First-principles data

With r2SCAN meta-GGA, we obtain for ScMoC2 (space group P6_3/mmc) a formation energy ΔEcp relative to the most competing phases of 6 meV per atom and a DOS at EF of 0.70 per eV per atom. Calculations on CePt5Si (space group P4/mmm) with r2SCAN meta-GGA yield a formation energy ΔEcp relative to the most competing phases of 33 meV per atom and a DOS at EF of 0.45 per eV per atom. With r2SCAN meta-GGA, we obtain for LiTbMo2O8 (space group C2) a formation energy ΔEcp relative to the most competing phases of -4 meV per atom. With r2SCAN+rVV10, we obtain for Rb2ZrSnTe4 (space group Ama2) a formation energy ΔEcp relative to the most competing phases of 39 meV per atom. Calculations on K2TlAsS3 (space group P2_13) with r2SCAN+rVV10 yield a formation energy ΔEcp relative to the most competing phases of 1 meV per atom. With r2SCAN meta-GGA, we obtain for Cu2Al2Si3P7 (space group C2) a formation energy ΔEcp relative to the most competing phases of 22 meV per atom and a DOS at EF of 0.40 per eV per atom. With r2SCAN+rVV10, we obtain for Ca2Pt2Cd (space group Immm) a formation energy ΔEcp relative to the most competing phases of -27 meV per atom. Calculations on Sr3OI3Br (space group P-1) with r2SCAN+rVV10 yield a formation energy ΔEcp relative to the most competing phases of 33 meV per atom. With r2SCAN meta-GGA, we obtain for SrCa(TeO3)2 (space group P2_1/c) a formation energy ΔEcp relative to the most competing phases of 29 meV per atom. With r2SCAN meta-GGA, we obtain for W3O6(BO3)2 (space group P2) a formation energy ΔEcp relative to the most competing phases of 37 meV per atom. With r2SCAN meta-GGA, we obtain for CsNbMoO6 (space group Ima2) a formation energy ΔEcp relative to the most competing phases of -26 meV per atom and a cohesive energy (E_coh) of 5.82 eV per atom. Calculations on barium hydroxychloride (space group P6_3mc) with r2SCAN+rVV10 yield a formation energy ΔEcp relative to the most competing phases of 34 meV per atom. With r2SCAN meta-GGA, we obtain for calcium metagermanate (space group R-3c) a formation energy ΔEcp relative to the most competing phases of 74 meV per atom. With HSE06 hybrid DFT, we obtain for CsClF2 (space group R-3m) a formation energy ΔEcp relative to the most competing phases of 10 meV per atom. Calculations on KBr2Cl (space group P2/m) with r2SCAN+rVV10 yield a formation energy ΔEcp relative to the most competing phases of 28 meV per atom. With r2SCAN meta-GGA, we obtain for NaBiTi2O6 (space group Amm2) a formation energy ΔEcp relative to the most competing phases of -2 meV per atom. With r2SCAN+rVV10, we obtain for Li4S (space group I41/amd) a formation energy ΔEcp relative to the most competing phases of 111 meV per atom. With r2SCAN meta-GGA, we obtain for K3TlAl4Te8 (space group Cc) a formation energy ΔEcp relative to the most competing phases of 3 meV per atom. Calculations on gallium oxide (space group Cc) with r2SCAN meta-GGA yield a formation energy ΔEcp relative to the most competing phases of 27 meV per atom. Calculations on LiRaCl3 (space group P4/mbm) with r2SCAN+rVV10 yield a formation energy ΔEcp relative to the most competing phases of 4 meV per atom. With r2SCAN meta-GGA, we obtain for ScAlF6 (space group P312) a formation energy ΔEcp relative to the most competing phases of 27 meV per atom. Calculations on YTe5 (space group P4/nmm) with r2SCAN+rVV10 yield a formation energy ΔEcp relative to the most competing phases of 50 meV per atom and a DOS at EF of 0.38 per eV per atom. With r2SCAN+rVV10, we obtain for Tl3MoO4(HSeO3)·2H2O (space group P1) a formation energy ΔEcp relative to the most competing phases of 23 meV per atom. With r2SCAN meta-GGA, we obtain for RaSn3 (space group P6_3/mmc) a formation energy ΔEcp relative to the most competing phases of 28 meV per atom and a DOS at EF of 0.44 per eV per atom. With r2SCAN meta-GGA, we obtain for La2AgSBr5 (space group Cm) a formation energy ΔEcp relative to the most competing phases of 38 meV per atom. With r2SCAN meta-GGA, we obtain for NaAlS2 (space group R-3m) a formation energy ΔEcp relative to the most competing phases of 41 meV per atom. Calculations on BaRhSn2Sb (space group I4mm) with r2SCAN meta-GGA yield a formation energy ΔEcp relative to the most competing phases of 17 meV per atom and a DOS at EF of 0.32 per eV per atom. Calculations on LiIrPtAl (space group F-43m) with r2SCAN meta-GGA yield a formation energy ΔEcp relative to the most competing phases of 26 meV per atom and a DOS at EF of 0.23 per eV per atom. Calculations on Na2RuONCl5 (space group Pmn2_1) with r2SCAN+rVV10 yield a formation energy ΔEcp relative to the most competing phases of 26 meV per atom. With r2SCAN meta-GGA, we obtain for lithium tellurate (space group C2/m) a formation energy ΔEcp relative to the most competing phases of 36 meV per atom. Calculations on LiBeB2N3 (space group Cm) with r2SCAN meta-GGA yield a formation energy ΔEcp relative to the most competing phases of 19 meV per atom. With r2SCAN meta-GGA, we obtain for Mg2MnSbN (space group P4/mmm) a formation energy ΔEcp relative to the most competing phases of 26 meV per atom.